Computed values

Within DD-PBE0 on HSE06 geometries, Mg on B's site next to O on N's site in h-BN (space group P63/mmc) (at the measured lattice, charge +1, spin 1/2, about Cs symmetry, nucleus: B with 3 N at 1.44 to 1.45 Å, 3.76 Å from the atom with the most spin, mean of 2 alike) is found to have an isotropic hyperfine parameter a for ¹¹B of 3.55 MHz, a dipolar hyperfine coupling T of ¹¹B (A∥ = a<sub>iso</sub> + 2T) of 0.81 MHz, a C<sub>Q</sub>(¹¹B) of 3.74 MHz and a spin-up minus spin-down electron count in the atom's Voronoi cell of 0.003 electrons.

Within r2SCAN on HSE06 geometries, boron on the silicon site paired with a lithium interstitial defect in quartz (SiO<sub>2</sub>) (space group P3<sub>2</sub>21) (charge -1, spin 1/2, about C1 symmetry, nucleus: B with 4 O at 1.43 to 1.50 Å and 1 Li at 2.42 Å, part of the defect, 4.84 Å from the atom with the most spin) (remark: this charge is never the stable one; in a test radical the isotropic part was over 25% off the all-electron value) is found to have an isotropic hyperfine parameter a for ¹¹B of 0.76 MHz and a dipolar hyperfine coupling T of ¹¹B (A∥ = a<sub>iso</sub> + 2T) of 0.35 MHz.

Boron on the aluminum site paired with boron on the aluminum site in wurtzite AlN (space group P6<sub>3</sub>mc) (charge -1, spin 1/2, about C1 symmetry, nucleus: B with 3 N at 1.58 to 1.59 Å, part of the defect and with the most spin) was studied in DD-PBE0 on HSE06 geometries (remark: this charge is never the stable one), where its isotropic hyperfine parameter a for ¹¹B equals 93.6 MHz, its dipolar hyperfine coupling T of ¹¹B (A∥ = a<sub>iso</sub> + 2T) equals 32.8 MHz, its C<sub>Q</sub>(¹¹B) equals 0.20 MHz and its spin-up minus spin-down electron count in the atom's Voronoi cell equals 0.473 electrons.

Within hybrid DFT (HSE06), boron on the gallium site paired with a hydrogen interstitial defect in zincblende GaAs (space group F-43m) (charge 0, spin 1/2, about C3v symmetry, nucleus: B with 1 H at 1.23 Å and 3 As at 2.12 Å, part of the defect, 3.25 Å from the atom with the most spin) (remark: in a test radical the isotropic part was over 25% off the all-electron value) is found to have an isotropic hyperfine parameter a for ¹¹B of 98.6 MHz and a dipolar hyperfine coupling T of ¹¹B (A∥ = a<sub>iso</sub> + 2T) of 11.5 MHz.

Within hybrid DFT (HSE06), boron on the magnesium site paired with fluorine on the oxygen site in MgO (space group Fm-3m) (charge -1, spin 1/2, about Cs symmetry, nucleus: B with 1 O at 1.41 Å and 3 Mg at 2.25 to 2.50 Å, part of the defect and with the most spin) (remark: in a test radical the isotropic part was over 25% off the all-electron value) is found to have an isotropic hyperfine parameter a for ¹¹B of 228 MHz and a dipolar hyperfine coupling T of ¹¹B (A∥ = a<sub>iso</sub> + 2T) of 42.7 MHz.

Within PBEsol on HSE06 geometries, boron on the gallium site paired with scandium on the gallium site in wurtzite GaN (space group P6<sub>3</sub>mc) (charge +1, spin 1/2, about Cs symmetry, nucleus: B with 3 N at 1.49 to 1.53 Å, part of the defect, 2.82 Å from the atom with the most spin) is found to have an isotropic hyperfine parameter a for ¹¹B of 0.72 MHz, a dipolar hyperfine coupling T of ¹¹B (A∥ = a<sub>iso</sub> + 2T) of 0.51 MHz, a C<sub>Q</sub>(¹¹B) of 3.29 MHz and a spin-up minus spin-down electron count in the atom's Voronoi cell of 0.001 electrons.